## rhombohedral ZnPdSr2 (R3m, #160)
PBEsol results
average DOS within approximately ±0.2 eV of the Fermi level: 0.611 states/eV per atom
mean Fermi velocity ⟨vF⟩: 4.898 10⁵ m/s

## Ba2NF (R-3m), +0.8% biaxial strain in the (0001) plane
vdW-DF2 results
V/N: 25 Å3/atom

## BaSr2BPO3 (P63mc)
r2SCAN+D3(BJ) results
enthalpy of formation: -2.6 eV per atom

## LaCN2I (P21/m)
r²SCAN results
static dielectric constant ε0: 16

## trigonal NbTaS2Se2 (P3m1, #156)
LDA results
average DOS within approximately ±0.2 eV of the Fermi level: 0.863 states/eV per atom

## trigonal Ag2Cu3Pt (P-3m1, #164)
r²SCAN results
V/N: 14 Å3/atom

## MgMoPt6 (P4/mmm)
PBEsol results
elastic constant C33: 348.1 GPa
elastic constant C44: 132.9 GPa
Poisson's ratio (Hill): 0.304
vL (polycrystal): 4.699 km/s
transverse sound velocity vt of the polycrystalline aggregate: 2.493 km/s
θD from the mean sound velocity: 336.4 K

## Mg2HgZnTe3S (Cm)
r²SCAN results
electron effective mass: 0.16 m_e

## tetragonal HgRb2GeSe4 (I-42m, #121)
r²SCAN results
cell parameter a: 8.308 Å
unit-cell parameter c: 6.993 Å
calculated density: 5.230 g/cm³
mean nearest-neighbour (NN) spacing: 2.701 Å
mean nearest-neighbour (NN) distance of rubidium for a coordination number of 14: 3.739 Å

## tetragonal Zn2CuMg (I4/mmm, #139)
HSE06 results
remark: without LO-TO splitting
maximum zone-center phonon frequency (no LO-TO splitting): 284 cm⁻¹

## orthorhombic AlGa3BAs5 (Imm2, #44)
HSE06 results
calculated Eg: 1.3 eV

## monoclinic PbAlAg4Sr2Ge2 (C2, #5)
r2SCAN+rVV10 results
enthalpy of formation: -0.3 eV per atom